Simulation summary

| compound | functional | shortest C–Cu bond length between adsorbate and surface [Å] | shortest N–Cu bond length between adsorbate and surface [Å] | longest intra-adsorbate C-N bond length [Å] | adsorbate C–C bond length [Å] |
|---|---|---|---|---|---|
| CH3NC(CH3)NCH2 adsorbed on the Cu (111) facet | rev-vdW-DF2 | 2.01 | 1.99 | 1.46 | 1.50 |